Computed values

DFT (r2SCAN) gives Heusler VNi2Sn [Fm-3m, no. 225] a magnetic moment per atom of 0.55 μ_B/atom.
DFT-PBEsol gives Fe2Ni [P-3m1] (+0.75% biaxial strain in the (10-10) plane) a magnetic moment per atom of 1.89 μ_B/atom.
DFT (r2SCAN) gives TiMoCoAl [F-43m, no. 216] a magnetic moment per atom of 0.95 μ_B/atom.
DFT-PBE predicts that MnNiP [P-62m, no. 189] (biaxially strained by +0.8% in the (11-20) plane) has a magnetic moment per atom of 0.79 μ_B/atom.